formula  method  result
CaO(100) with a Zr2InN(0001) overlayer  r²SCAN+rVV10  shortest interatomic distance across the interface 2.11 Å; interfacial dipole 3.33 eV
ZnO(11-20) with an YB6(111) overlayer  r²SCAN+rVV10  shortest interatomic distance across the interface 1.50 Å; interfacial dipole -0.513 eV
Si(100) with a LaOCl(001) overlayer  r²SCAN+rVV10  shortest interatomic distance across the interface 2.35 Å; interfacial dipole -0.815 eV
Fm-3m ThN(100) on C2/m Ni3Sn4(100)  r²SCAN+rVV10  shortest interatomic distance across the interface 1.90 Å
cubic ZnS(100) with a ZrC(100) overlayer  r²SCAN+rVV10  shortest interatomic distance across the interface 2.01 Å; interfacial dipole -0.845 eV
ZnSe(110) with a Cr(110) overlayer  r²SCAN+rVV10  shortest interatomic distance across the interface 2.51 Å; interfacial dipole 1.29 eV
orthorhombic CaSnO3(001) with a Fe(110) overlayer, coincidence cell 2  r²SCAN+rVV10  shortest interatomic distance across the interface 1.90 Å; interfacial dipole 1.63 eV
Pbcn V2C(010) on P-3m1 CaCd2As2(0001)  r²SCAN+rVV10  shortest interatomic distance across the interface 2.28 Å; interfacial dipole 0.138 eV
KZnF3(100) with an Au(100) overlayer  r²SCAN+rVV10  shortest interatomic distance across the interface 2.91 Å; interfacial dipole -0.0735 eV
AlAs(110) with a TaN(10-10) [P-6m2] overlayer  r²SCAN+rVV10  shortest interatomic distance across the interface 1.93 Å; interfacial dipole 0.705 eV
AgCu2PS4(010) with a FeAl6(001) overlayer  r²SCAN+rVV10  shortest interatomic distance across the interface 2.22 Å; interfacial dipole -1.31 eV
Xe(111) with an Au(111) overlayer  r²SCAN+rVV10  shortest interatomic distance across the interface 3.61 Å; interfacial dipole 0.586 eV